DD-PBE0 on r²SCAN+rVV10 geometries gives Ruddlesden-Popper Sr2HfO4 ((001) film at +2% biaxial strain, space group P42/ncm) (remark: not checked against measurements) a calculated energy band gap of 5.94 eV.